Computed values

Calculations on V_C in orthorhombic C10H8CdN6S2 [Cmce, no. 64] (Wyckoff position 16g (0.17, 0.17, 0.15), in equilibrium with the host's decomposition products) with r2SCAN+rVV10 with HSE06 band edges (remark: further charges may be stable; Its formation energy is below zero at every Fermi level, so either the crystal takes up this defect in bulk, or a competing phase that would limit it isn't listed) yield a formation energy with Fermi level at valence band top (charge 0) of -0.33 eV.
Calculations on P on Ga's site in CuPt-ordered Ga2AsP [R3m] (site 3a at 0 0 0, in the growth that favours it most) with r2SCAN with HSE06 band edges yield a formation energy with Fermi level at valence band top (charge -4) of 10.24 eV.
With r2SCAN with HSE06 band edges, we obtain for O_P in triclinic BaP8 [P-1, no. 2] (most favourable growth environment for this defect, position 2i, (x, y, z) = (0.1, 0.38, 0.67)) a formation energy with Fermi level at valence band top (charge +1) of 1.66 eV, a formation energy with Fermi level at valence band top (charge 0) of 2.52 eV and a formation energy with Fermi level at valence band top (charge -1) of 2.60 eV.
With r²SCAN, we obtain for the (100) face of orthorhombic CKN [Pmmn, no. 59] (CKN-terminated, with CKN beneath, from the bulk band edges) an ionization energy of 6.38 eV.
With HSE06, we obtain for the (110) face of stannite-type CdCu2SnTe4 (CdSnTe2-terminated, with Cu2Te2 beneath, from the bulk band edges) an electron affinity of 4.66 eV.
With DD-RSH-CAM, we obtain for Ta_Cd in wurtzite CdSe [P63mc, no. 186] (remark: further charges may be stable) a zero phonon line (hole capture at charge +1) of 1.22 eV, a relaxation energy (hole capture at charge +1) of 0.33 eV, a mean phonon energy (hole capture at charge +1) of 24 meV, a lower bound on the Huang Rhys factor (hole capture at charge +1) of 14.1, a classical barrier to nonradiative capture (hole capture at charge +1) of 0.59 eV and an emission peak if radiative (hole capture at charge +1) of 0.89 eV.
Calculations on the (100) face of monoclinic Na2Cu(SO4)2·2H2O [P21/c, no. 14] (terminated by a half layer of CuO2, with H beneath, from the bulk band edges) with r²SCAN yield an electron affinity of 5.10 eV.
Calculations on the (10-11) face of hexagonal InMnO3 [P63/mmc, no. 194] (terminated by a half layer of In, with 2 O beneath, from the bulk band edges) with HSE06 yield an ionization energy of 5.35 eV.